crystal & method & remark & zero-point correction to the translocation barrier relative to the initial adsorption site [eV] \\
\hline
one C atom on free-standing graphene with a divacancy rebuilt as three pentagons and three heptagons & r2SCAN+rVV10 & bonds of the sheet break open; may not be converged; only between two bound sites, not for getting free; leaving the opening costs more; changing places with one of the sheet's atoms may be far easier & -0.01 \\